Simulation summary

crystal  space group  system  functional  remark  surface energy γ [J/m^2]  experiment
(110)-oriented chalcopyrite magnesium silicon phosphide surface  -  12.2 Å thick  DFT (LDA)  doubtful: it includes the strain energy of another functional's geometry  1.0  -
(112̄0)-oriented Al₂CS surface  #156  5.2 Å thick  DFT (LDA)  doubtful: it includes the strain energy of another functional's geometry  1.5  -
Ti2CN  R-3m  (11-20) surface, 4.5 Å film  DFT (PBEsol)  -  3.6  -
(112̄0)-oriented Li₂NbO₆Ta surface  #148  5.2 Å thick  DFT (PBEsol)  -  1.0  -
W  Im-3m  (110) surface, 11.2 Å film  DFT (PBEsol)  -  3.6  W (Im-3m): mean surface energy 2.9 J/m²
L12 ScPt3  Pm-3m  (111) surface, 9.2 Å film  DFT (r2SCAN)  doubtful: it includes the strain energy of another functional's geometry  2.0  -
(010)-oriented AgAl₂Ni surface  #12  4.3 Å thick  vdW-DF  doubtful: it includes the strain energy of another functional's geometry  1.2  -
ReGe2  C2/m  (100) surface, 12.0 Å film  SevenNet-0 (machine-learned potential)  -  1.2  -
GaSe  P63/mmc  (10-10) surface, 13.3 Å film  PW91  -  0.3  -
copper (Cu)  -  (311) slab, 7.5 Å thick  EAM (force field)  -  1.4  Cu (Fm-3m): mean surface energy 1.65 J/m²
(100)-oriented CeCu₂GeSi surface  #107  4.1 Å thick  MACE-MPA-0 (machine-learned potential)  -  1.3  -
(112̄0)-oriented CNTaTi surface  #160  4.6 Å thick  PET-MAD-S 1.6 (machine-learned potential)  -  3.5  -